DFT-r2SCAN run on CaLa2Au in P4mm finished: electrons per atom (filled shells, La 5d) = 2.4, band centre from the Fermi level (filled shells, La 5d) = -0.98 eV, electrons per atom (filled shells, La 4f) = 0.1, band centre from the Fermi level (filled shells, La 4f) = -0.96 eV, electrons per atom (filled shells, Au 5d) = 9.7, band centre from the Fermi level (filled shells, Au 5d) = -4.79 eV
r2SCAN+rVV10 run on Ca3Th2PuP6 in C2/m finished: electrons per atom (filled shells, P 3p) = 4.1, band centre from the valence band top (filled shells, P 3p) = -1.51 eV